Calculated properties

- Sn₅S₆Te₄ (P3m1, No. 156), -1.6% (0001) biaxial strain: rev-vdW-DF2 theoretical band-gap energy 0.00 eV
- C₆H₁₂N₃OP (R3m, No. 160): HISS+SOC theoretical band-gap energy 6.18 eV
- C₂H₆N₁₀O₂ (P1̄, No. 2), P = 1.5 GPa: evGW0@r2SCAN theoretical band-gap energy 5.98 eV
- TiMoSeTe₃ (P6̄m2, No. 187): LDA theoretical band-gap energy 0.00 eV
- CdZn₃Se₃Te (R3m, No. 160): HSE06 theoretical band-gap energy 1.78 eV
- NbIr2 (C2/m), on the lattice of CrIr2: HSE06 theoretical band-gap energy 0.00 eV
- TiGeO4 (I-4m2), on the lattice of TiVO4: HSE06 theoretical band-gap energy 3.96 eV
- GaAlAs₂ (P3m1, No. 156): r2SCAN0+SOC theoretical band-gap energy 2.44 eV